Simulation summary

Within SevenNet-l3i5 (machine-learned potential), a (001) slab of Co2Ge3Hf3 in Cmcm (13.2 Å thin film) is found to have a surface energy of 1.36 J m⁻².

A (110) slab of HfZrO4 (HZO) in I41/a (3.6 Å thin film) was studied in MACE-MPA-0 (machine-learned potential), where its surface energy equals 0.83 J m⁻².

A (0001) slab of Cu2HfP2 in P-3m1 (6.1 Å thin film) was studied in LDA (remark: doubtful: it includes the strain energy of another functional's geometry), where its surface energy equals 0.85 J m⁻².

Within PBE, a (100) slab of MnP-type platinum silicide (8.4 Å thin film) (remark: doubtful: it includes the strain energy of another functional's geometry) is found to have a surface energy of 1.59 J m⁻².

Within SevenNet-l3i5 (machine-learned potential), the (010) surface of TiTaWMo in Cmm2 (9.1 Å film) is found to have a surface energy of 2.11 J m⁻².

The (110) surface of W in Im-3m (4.5 Å film) was studied in PBE (remark: doubtful: it includes the strain energy of another functional's geometry), where its surface energy equals 3.10 J m⁻². When W (bcc, Im-3m) is measured, the mean surface energy is 2.8 J/m².

A (110) slab of AuPd in P4/nmm (8.1 Å thin film) was studied in RPBE (remark: doubtful: it includes the strain energy of another functional's geometry), where its surface energy equals 0.98 J m⁻².

A (001) slab of PbF2 (lead fluoride) in P41212 (8.0 Å thin film) was studied in r2SCAN+D3(BJ) (remark: doubtful: it includes the strain energy of another functional's geometry), where its surface energy equals 0.44 J m⁻².

Within r2SCAN, a (110) slab of CN4Nb3Ta2 in I4/mmm (8.8 Å thin film) (remark: doubtful: it includes the strain energy of another functional's geometry) is found to have a surface energy of 1.28 J m⁻².

The (11-20) surface of silver subfluoride (Ag2F) in P-3m1 (4.4 Å film) was studied in r2SCAN, where its surface energy equals 0.84 J m⁻².

A (100) slab of Mo2Nb2W in C2/m (6.5 Å thin film) was studied in revPBE (remark: doubtful: it includes the strain energy of another functional's geometry), where its surface energy equals 2.77 J m⁻².

Within PET-OMat-S (machine-learned potential), a (11-20) slab of CuFeOSe in P3m1 (5.2 Å thin film) (remark: not the ground state) is found to have a surface energy of 0.37 J m⁻².